Calculated properties

[CAM-B3LYP] Sc2TeSeCl2 (space group C2/c) (remark: doubtful: it includes the strain energy of another functional's geometry): mixing enthalpy with respect to Pmmn ScSeCl and Pmmn ScTeCl = 8.930 meV/atom
[optB88-vdW] RhTa2V3 (space group #194), Hf replacing Ta, 1 of 12 replaced: density of states N(E) averaged over approximately E_F ± 0.4 eV = 1.013 states/eV per atom